Computed values

AlHCl2(ads) → AlHCl(ads) + Cl(ads) on the W(110) surface; optB88-vdW//rev-vdW-DF2 (remark: this method puts whole depositions too far uphill); energy of reaction with all species adsorbed separately -0.31 eV
MoO2(C2H5)F + H → MoO2F + C2H6 reaction with all species adsorbed on Mo(110); rev-vdW-DF2 (remark: this method puts whole depositions too far uphill); energy of reaction with all species adsorbed separately 0.25 eV
Si(001)-(2×1) with no spectator adsorbates around the reaction site, reaction SiHCl* → SiCl* + H* (decomposition of an adsorbed fragment; the group's H moves to a surface Si atom that is two bonds from its site) bridging the two atoms of one dimer (Si and Si), 2.36 nm² simulation cell; r2SCAN+rVV10 (remark: not checked against measurements; the path was followed in a higher electronic state); energy change of the reaction -0.08 eV
a-SiO2 slab with 4.1 surface OH per nm², reaction O-H* + MoO2Cl2 → O-MoO2Cl* + HCl at a full inhibitor layer of butylphosphonic acid (bound by BuPO3H2 + OH* → PC4H10O3* + H2O; 3.4 per nm²), less one molecule per cell,, 1.45 nm² periodic slab model; rev-vdW-DF2//r2SCAN+rVV10 (remark: not checked against measurements; one patch of a glass that a learned potential made; the separated products may be too high; the slab has a lower form); ΔE, separated reactants → separated products -0.08 eV
Al2O3 glass, reaction Al-O + H2O → Al-OH + H-O of one molecule with one Al-O bond, arithmetic mean across 3 typical bonds; PBE0-D3(BJ) on r2SCAN+rVV10 geometries (remark: the same calculation in r2SCAN+rVV10 missed its lab check on reaction energies; a learned potential made the glass; the search is unsure in glasses with a metal; many such bonds gave no path; at some sites the attacked bond doesn't fully break; at some sites it includes a lasting rearrangement of the glass); ΔE_rxn (vs. free molecule + empty glass, negative = favourable) 0.56 eV
amorphous HfO2 with 6.7 OH per nm², reaction [C2H5S]* + HfCl4 → Cl* + [C2H5S]HfCl3 at a full inhibitor layer of ethanethiol (bound by EtSH + OH* → C2H5S* + H2O; 3.3 per nm²), less one molecule per cell,, 1.19 nm² cell; r2SCAN+rVV10 (remark: not checked against measurements; one patch of a glass that a learned potential made); ΔE, separated reactants → separated products 0.09 eV
COOH(ads) → CO2(ads) + H(ads) on the Ir(211) surface; r2SCAN+rVV10//rev-vdW-DF2 (remark: not checked against measurements); energy of reaction with all species adsorbed separately -0.04 eV
reaction Cu(hfac)(cod)* + O* → Cu(CF3C(O)CC(CF3)O)(cod)* + OH* on Cu(111), cod: 1,5-cyclooctadiene, hfac: hexafluoroacetylacetonate; rev-vdW-DF2 (remark: this method puts whole depositions too far uphill); energy of reaction with all species adsorbed separately -0.25 eV
RuO3(OH)* + H* → RuO3* + H2O* on Al-terminated RuAl(100); optB88-vdW//rev-vdW-DF2 (remark: this method puts whole depositions too far uphill); energy of reaction with all species adsorbed separately 1.12 eV
the reaction Ru(C2H5)Cp(CO)2* → Ru(C2H4)Cp(CO)2* + H* on Ru(0001); rev-vdW-DF2 (remark: this method puts whole depositions too far uphill); energy of reaction with all species adsorbed separately -1.53 eV
reaction C2H5* → CH3CH* + H* on Si-terminated ZrSi2(021) (axes c < a < b); rev-vdW-DF2 (remark: not checked against measurements); energy of reaction with all species adsorbed separately 0.34 eV
Al(C2H5)2Cl* → Al(C2H5)2* + Cl* on the Al-terminated θ-CuAl2(001) surface; rev-vdW-DF2 (remark: this method puts whole depositions too far uphill); energy of reaction with all species adsorbed separately 0.31 eV
decomposition of an adsorbed C6 chain to adsorbed CCCC and adsorbed C2 on aluminum-terminated Al3Ti(110), chain-C6: a chain of bare carbon atoms; optB88-vdW//rev-vdW-DF2 (remark: not checked against measurements); energy of reaction with all species adsorbed separately 0.26 eV
the reaction C2H6* → C2H5* + H* on Si-terminated PtSi(011) (axes b < a < c); optB88-vdW//rev-vdW-DF2 (remark: not checked against measurements); energy of reaction with all species adsorbed separately -1.03 eV
reaction CO* → C* + O* on Ru/Si-terminated CsCl-type RuSi(110); r2SCAN+rVV10//rev-vdW-DF2 (remark: not checked against measurements); energy of reaction with all species adsorbed separately 0.80 eV
surface dissociation step AlCl3F* + * → AlCl2F* + Cl* on Al/Rh-terminated RhAl(110); RPBE//rev-vdW-DF2 (remark: this method puts whole depositions too far uphill); energy of reaction with all species adsorbed separately -0.19 eV
the reaction Ta(CH3)I4* + H* → TaI4* + CH4* on Al-terminated Al3Ta(110); RPBE//rev-vdW-DF2 (remark: this method puts whole depositions too far uphill); energy of reaction with all species adsorbed separately -1.71 eV
clean Co(0001), reaction MoCl4* → MoCl3* + Cl* (further dissociation; following MoCl5 → MoCl4* + Cl*; the grafted Mo is bonded to seven Co of the surface), 0.84 nm² simulation cell; RPBE//r2SCAN+rVV10 (remark: not checked against measurements); energy change of the reaction 0.10 eV
reaction Ta((CH3)3CN)(N(CH3)2)3(NH)* → Ta((CH3)3CN)(HN(CH3)2)(N(CH3)2)2N* on N-terminated ε-TaN(10-11); RPBE//rev-vdW-DF2 (remark: this method puts whole depositions too far uphill); energy of reaction with all species adsorbed separately -0.07 eV
NH2/NH-terminated amorphous Si3N4 (4.3 NH2/nm², 4.3 NH/nm²), reaction N-H* + Ru(EtCp)2 → N-Ru(EtCp)* + EtCpH (Ru(EtCp)2 = bis(ethylcyclopentadienyl)ruthenium), 1.16 nm² periodic slab model; optB88-vdW//r2SCAN+rVV10 (remark: not checked against measurements; its edge-sharing tetrahedra may be unusually reactive; one patch of a glass that a learned potential made; the slab has a lower form); energy of the adsorbed products relative to the separated reactants 0.74 eV; ΔE, separated reactants → separated products 1.47 eV; product desorption energy 0.74 eV
a-TiO2 slab with 4.1 surface OH per nm², reaction O-H* + Ru(EtCp)2 → O-Ru(EtCp)* + EtCpH (Ru(EtCp)2 = bis(ethylcyclopentadienyl)ruthenium) at a full inhibitor layer of bis(dimethylamino)dimethylsilane (bound by SiMe2(NMe2)2 + H* → SiC4H12N* + C2H7N; 2.0 per nm²), 1.46 nm² periodic slab model; optB88-vdW//r2SCAN+rVV10 (remark: not checked against measurements; one patch of a glass that a learned potential made); energy of the adsorbed products relative to the separated reactants 0.62 eV; ΔE, separated reactants → separated products 1.60 eV
reaction Rh(acac)(cod)* + O* → Rh(CH3C(O)CHC(CH2)O)(cod)* + OH* on Rh(111), acac: acetylacetonate, cod: 1,5-cyclooctadiene; rev-vdW-DF2 (remark: this method puts whole depositions too far uphill); energy of reaction with all species adsorbed separately -0.01 eV
the reaction SiClF3* → SiF3* + Cl* on Ni-terminated δ-Ni2Si(100) (axes b < a < c); optB88-vdW//rev-vdW-DF2 (remark: not checked against measurements); energy of reaction with all species adsorbed separately -0.87 eV
clean strained-Ge (001) surface (2×1, +1.5% in-plane strain), reaction Si2H6(g) → SiH3* + SiH3* (dissociative adsorption; the two halves go to facing atoms of two dimer rows) at whichever two nearby dimer atoms give the lowest path (bare Ge and bare Ge), 2.64 nm² simulation cell; HSE06-D3(BJ)//r2SCAN+rVV10 (remark: not checked against measurements; other bonds change too; the product isn't quite the equation's); ΔE_rxn from the separated reactants to the product -0.01 eV
Si(001)-(2×1) with no spectator adsorbates around the reaction site, reaction Br* + H* → HBr(g) (recombinative desorption) at neighbouring atoms of two dimers in one row (Ge-Br and Ge-H), 2.36 nm² simulation cell; r2SCAN+rVV10 (remark: not checked against measurements; a state with two lone dangling bonds may have a lower, spin-polarized form); ΔE to the non-interacting products (reaction energy) 2.04 eV
ZrO2 glass, reaction Zr-O + H2O → Zr-OH + H-O of one molecule with one Zr-O bond, local geometry of one site selected for a low transition state: Zr–O 1.99 Å, Zr–O–Zr 119°, 6 O nearest neighbours at the attacked Zr, 2 Zr at the leaving O; rev-vdW-DF2 on r2SCAN+rVV10 geometries (remark: the same calculation in r2SCAN+rVV10 missed its lab check on reaction energies; a learned potential made the glass; other bonds change too; the search is unsure in glasses with a metal; the attacked bond doesn't fully break); ΔE_rxn (vs. free molecule + empty glass, negative = favourable) -0.40 eV
dissociation of adsorbed OH into adsorbed H and O on Al/Ir-terminated IrAl(110); r2SCAN+rVV10//rev-vdW-DF2 (remark: not checked against measurements); energy of reaction with all species adsorbed separately -0.42 eV